Simulation summary

Compound & Symmetry & System & experiment & Theory & Remark & Result \\
\hline
AlB$_4$N$_3$P$_2$ & Cm & - & - & DFT (r2SCAN) & - & V/N 9.0 Å³ per atom \\
Zr$_3$Ge$_3$N$_8$ & R$\bar{3}$m & - & - & PET-MAD-S 1.6 (machine-learned potential) & - & formation energy from the elements -0.75 eV/atom \\
Pb2SnS2Te & P-3m1 & - & - & DFT (PBEsol) & - & Hill shear modulus 30.72 GPa; VRH-averaged elastic modulus E 77.33 GPa; elastic stiffness c11 92.75 GPa; elastic stiffness c12 27.44 GPa; elastic stiffness c13 41.30 GPa; elastic stiffness c33 75.26 GPa \\
BaCaBeSb$_2$ & Cmc2$_1$ & - & - & hybrid DFT (HSE06) & - & V/N 29.9 Å³ per atom \\
Ge$_5$S$_4$Te & R$\bar{3}$m & - & - & DFT (PBEsol) & without LO-TO splitting & top zone-centre optical mode 247 cm-1 \\
SiGe3S6Se2 & P1 & - & - & DFT (r2SCAN) & doubtful: it includes the strain energy of another functional's geometry & mixing enthalpy with respect to Cm Si$_2$S$_3$Se and Cm Ge$_2$S$_3$Se 2.812 meV per atom \\
MgTe & R3m & - & MgTe (phase not stated): band gap 3.6 eV & DFT (LDA) & - & calculated band gap 2.41 eV \\
Pt$_2$SSe & P$\bar{4}$m2 & - & - & DFT (r2SCAN) & - & V/N 20.1 Å³ per atom \\
Ba$_4$SeTe$_3$ & Cmmm & +0.8% biaxial strain in the (001) plane & - & DFT (LDA) & - & calculated band gap 1.51 eV \\
Mo$_2$O$_3$ & R$\bar{3}$c & +1.5% uniaxial strain along [11-20] & - & DFT (r2SCAN) & without LO-TO splitting & top zone-centre optical mode 715 cm-1 \\
α-SnSe & Pnma & -1.6% uniaxial strain along [100] & unstrained SnSe (orthorhombic, Pnma): band gap 0.9 eV & GW (G₀W₀@r2SCAN) & - & calculated band gap 1.04 eV \\
Ti2Os3P2 & R3m & - & - & DFT (PBEsol) & - & elastic stiffness c44 65.51 GPa; polycrystalline Poisson's ratio ν (Hill average) 0.369; polycrystalline P-wave velocity 5.294 km s⁻¹; polycrystalline transverse sound velocity 2.411 km s⁻¹; Debye temperature Θ$_D$ from the average sound velocity 333.4 K \\
Sc$_2$RuIr & Fm$\bar{3}$m & - & - & vdW-DF3-opt1 & - & N(E) within ~0.2 eV of E$_F$ 0.432 states/eV per atom; average band velocity magnitude at E$_F$ 7.705 10⁵ m/s \\
La3N2Se & C2/m & - & - & hybrid DFT (HSE06) & - & calculated band gap 0.00 eV \\
NbVMn2 & Fm-3m & - & - & r2SCAN+rVV10 & doubtful & average band velocity magnitude at E$_F$ 3.865 10⁵ m/s \\
SnGe$_2$N$_4$ & Imma & +1% biaxial strain in the (010) plane & - & DFT (r2SCAN) & without LO-TO splitting & top zone-centre optical mode 779 cm-1 \\